Computed values

We ran MS-PBEl on rhombohedral OsNiF6 (R-3, rhombohedral) and found that its formation energy is -1.54 eV per atom.

When trigonal RhAg2Cu3 (P3m1, trigonal) is calculated with r2SCAN meta-GGA, the formation energy is 0.15 eV per atom.

We ran TPSS on trigonal B4NP2As (P3m1, trigonal) and found that its formation energy is -0.08 eV per atom.

We ran N12 on trigonal Hg5MgS3Se3 (P3m1, trigonal) and found that its formation energy is -0.28 eV per atom.

We ran rMS-RPBEl on tetragonal Mn2FeGe (P4/mmm, tetragonal) and found that its formation energy is -0.20 eV per atom.

We ran MS1 on orthorhombic magnesium indium oxide (MgIn2O4) (Cmce, orthorhombic) and found that its formation energy is -1.84 eV per atom.

We ran HSE06 hybrid DFT on rhombohedral Hg2Li2SrP2 (R-3m, rhombohedral) (remark: doubtful: it includes the strain energy of another functional's geometry) and found that its formation energy is -0.40 eV per atom.

We ran BEEF-vdW on monoclinic MnV2Te4 (Cm, monoclinic) (remark: doubtful: it includes the strain energy of another functional's geometry) and found that its formation energy is -0.18 eV per atom.

We ran PET-OMat-S (machine-learned potential) on tetragonal MoNi2Ga (P4/mmm, tetragonal) and found that its formation energy is -0.19 eV per atom.

We ran BLYP on B2 MgLa (Pm-3m, cubic) and found that its formation energy is -0.12 eV per atom. Experiment gives MgLa (Pm-3m) a formation enthalpy of -4.3 kcal/mol (298 K).

We ran r2SCAN meta-GGA on tetragonal AgAlOSe (P4/nmm, tetragonal) (remark: doubtful: it includes the strain energy of another functional's geometry) and found that its formation energy is -1.12 eV per atom.

We ran r2SCAN meta-GGA on monoclinic Au2B2S2TeSe (C2, monoclinic) and found that its formation energy is -0.04 eV per atom.

We ran RPA@r²SCAN on tetragonal silicon diselenide (SiSe2) (I-42d, tetragonal) (remark: doubtful: it includes the strain energy of another functional's geometry) and found that its formation energy is -0.51 eV per atom. When SiSe2 (phase not stated) is measured, the formation enthalpy is -177.6 kJ/mol (single crystal, 298.15 K, fluorine combustion calorimetry).

When IrAlF6 (R-3) is calculated with optB88-vdW (remark: doubtful: it includes the strain energy of another functional's geometry), the formation energy is -2.57 eV per atom.

When rhombohedral Sr2TiPbO6 (R-3, rhombohedral) is calculated with DFT (PBEsol), the formation energy is -2.49 eV per atom.

We ran r2SCAN meta-GGA on LaCo3CuC (P6/mmm) and found that its formation energy is -0.07 eV per atom.